Simulation summary

1. Cd3AgNi3Co (#99): PET-OMat-S (machine-learned potential) wavenumber of the lowest-lying optical phonon at the Brillouin zone centre (negative if imaginary) 62.13 cm⁻¹
2. NiCuAl2 (P4/mmm), -4.5% biaxial strain in the (110) plane: DFT (LDA) wavenumber of the lowest-lying optical phonon at the Brillouin zone centre (negative if imaginary) 148.2 cm⁻¹